Calculated properties

Hf4AsSnN2 [P-6m2] (on the lattice of Hf4AuSnN2) was studied in DFT (r2SCAN), where its basal-plane ρ_e-ph at 300 K equals 24.93 uOhm cm, its phonon contribution to the c-axis resistivity at 300 K equals 67.07 uOhm cm, its electron-phonon coupling constant λ equals 0.604 and its electronic mean free path ℓ at 300 K equals 5.472 nm.
Within PET-OMat-S (machine-learned potential), Cd3ZnTe3S [Pmm2, no. 25] (-2% uniaxial strain along [001]) (remark: without LO-TO splitting) is found to have a highest Γ-point phonon frequency of 245 1/cm.
Within DFT (PBEsol), Mg4HgSTe4 [R3m, no. 160] (on the lattice of Cd4HgSTe4) (remark: without LO-TO splitting) is found to have a highest Γ-point phonon frequency of 342 1/cm.
BaSrAg2Zn2 [P-3m1, no. 164] was studied in DFT (PBEsol) (remark: without LO-TO splitting), where its highest Γ-point phonon frequency equals 152 1/cm.
Within rVV10, PtTa2S4Se2 [C2/m, no. 12] is found to have a mean atomic volume of 21.0 Å3/atom.
Ge2NiCl6 [P-3, no. 147] was studied in HSEsol, where its calculated electronic band gap equals 3.31 eV.
Within r2SCAN+rVV10, TiSn2Se6 [C2/m] (-3.6% uniaxial strain along [010]) is found to have a N(E) within ~0.2 eV of E_F of 0.186 states/eV per atom.
Within AM05, PtAg3 [Pm-3m, no. 221] (+3% uniaxial strain along [111]) is found to have a N(E) within ~0.2 eV of E_F of 0.303 states/eV per atom, an energy difference ΔE with respect to the unstrained lattice of 6.654 meV per atom and a uniaxial normal stress (compression negative) of 4.803 GPa.